DFT results

Within DFT (r2SCAN), a manganese atom occupying a copper lattice site in CsCu4S3 [P4/mmm] (1 in 16) is found to have a substitution energy E_sub of -1.39 eV.

A selenium atom occupying an astatine lattice site (2-fold site) in a sheet of LaAt3 (1 in 24) was studied in PET-MAD-S 1.6 (machine-learned potential), where its substitution energy E_sub equals 1.30 eV.

A chlorine atom occupying a tellurium lattice site (site 1 of 3) in Zr5Te6 [P-3m1] (1 in 18) was studied in PET-MAD-S 1.6 (machine-learned potential), where its substitution energy E_sub equals -0.29 eV.

Mn substituting for Ti in TiIrSi [P31m] (1 in 9) was studied in DFT (r2SCAN), where its substitution energy E_sub equals 1.31 eV.

Within PET-OMAD-S (machine-learned potential), a molybdenum atom occupying a tungsten lattice site in BaW4O12 [Im-3m] (1 in 8) is found to have a substitution energy E_sub of 0.71 eV.

Within r2SCAN+D3(BJ), a tellurium atom occupying a sulfur lattice site (site 2 of 8) in MoVSn2S8 [P3m1] (1 in 32) is found to have a substitution energy E_sub of 1.37 eV.

A bismuth atom occupying a silicon lattice site (14-fold site) in Ti2NbSi6 [C222] (1 in 24) was studied in PET-MAD-S 1.6 (machine-learned potential), where its substitution energy E_sub equals 2.47 eV.

A manganese atom occupying a germanium lattice site in alpha-GeSe (1 in 16) was studied in r2SCAN+rVV10, where its substitution energy E_sub equals -0.70 eV.

A lanthanum atom occupying a calcium lattice site (4-fold site) in CaHfO3 [Cmcm] (1 in 8) was studied in r2SCAN+rVV10, where its substitution energy E_sub equals 1.06 eV.

Within DFT (r2SCAN), a germanium atom occupying a carbon lattice site (next to 3 Mo and 3 Zr) in Zr2TiMoC4 [R3m] (1 in 16) (remark: doubtful: the cell, or its vacuum, may be too small for this result) is found to have a substitution energy E_sub of 1.89 eV.

Cu substituting for In in Bi2Te3-type In2Te3 [R-3m] (1 in 14) was studied in DFT-LDA (remark: doubtful: it includes the strain energy of another functional's geometry), where its substitution energy E_sub equals 1.18 eV.

A chlorine atom occupying a tellurium lattice site in Ga4SnSb2Te [I-42m] (1 in 4) was studied in BEEF-vdW (remark: doubtful), where its substitution energy E_sub equals 0.04 eV.

Within r2SCAN+SOC, a titanium atom occupying an yttrium lattice site in YRuCu [C2/m] (1 in 12) (remark: doubtful: it includes the strain energy of another functional's geometry) is found to have a substitution energy E_sub of 0.81 eV.

Si substituting for Al (next to 6 Al, 6 Ni and 2 Pt) in PtNi2Al3 [Pmmm] (1 in 12) was studied in r2SCAN+SOC (remark: doubtful: it includes the strain energy of another functional's geometry), where its substitution energy E_sub equals 0.75 eV.

Within PET-OMat-S (machine-learned potential), H substituting for N (site 1 of 3) in HfNb2N3 [P-6m2] (1 in 24) is found to have a substitution energy E_sub of 2.48 eV.

A zinc atom occupying a boron lattice site (next to 3 As and 1 P) in B4NP2As [Cm] (1 in 16) was studied in SevenNet-0 (machine-learned potential) (remark: doubtful: it relaxed to a cell whose proportions differ from the given one's by over 8%), where its substitution energy E_sub equals 1.00 eV.

Within r2SCAN+SOC, a lanthanum atom occupying a scandium lattice site (14-fold site) in Sc3Se [Pnma] (1 in 24) (remark: doubtful: it includes the strain energy of another functional's geometry) is found to have a substitution energy E_sub of 0.44 eV.

Within PET-OMat-S+D3(BJ) (machine-learned potential), a germanium atom occupying a boron lattice site in In3BN4 [P-43m] (1 in 8) is found to have a substitution energy E_sub of -0.21 eV.

Within SevenNet-l3i5 (machine-learned potential), S substituting for O (site 2 of 3) in Bi3GaO6 [P21/c] (1 in 24) is found to have a substitution energy E_sub of 1.69 eV.

Within mBEEF, a zinc atom occupying a cadmium lattice site (site 3 of 3) in MgCd5Te6 [P2] (1 in 10) (remark: doubtful: it includes the strain energy of another functional's geometry) is found to have a substitution energy E_sub of 0.17 eV.

A chromium atom occupying a copper lattice site (site 1 of 2) in kesterite Cu2ZnSnSe4 (1 in 8) was studied in hybrid DFT (HSE06) (remark: doubtful: it includes the strain energy of another functional's geometry), where its substitution energy E_sub equals 0.29 eV.

Within PET-OMat-S (machine-learned potential), a niobium atom occupying a molybdenum lattice site (8-fold site) in V4Mo3Co [P4/mmm] (1 in 12) is found to have a substitution energy E_sub of 0.39 eV.

Within r2SCAN+rVV10, a cobalt atom occupying a nickel lattice site (site 1 of 2) in CsNiF3 [R3m] (1 in 6) (remark: doubtful: it includes the strain energy of another functional's geometry) is found to have a substitution energy E_sub of 0.23 eV.

Within r2SCAN+rVV10, a zinc atom occupying a nickel lattice site in CaYNi2As2 [P63/mmc] (1 in 12) is found to have a substitution energy E_sub of 0.29 eV.